Simulation summary

Ti2SiGeO8 (Immm) (+1.5% (001) biaxial strain) was studied in PET-MAD-S 1.6 (machine-learned potential), where its energy relative to the unstrained cell equals 9.297 meV/atom and its mean in-plane stress, positive in tension equals 10.08 GPa.
Within PET-OMAD-S (machine-learned potential), B1 scandium(III) nitride (+1.5% shear deformation between [001] and [110]) is found to have an energy relative to the unstrained cell of 1.324 meV/atom and a shear stress of 2.509 GPa.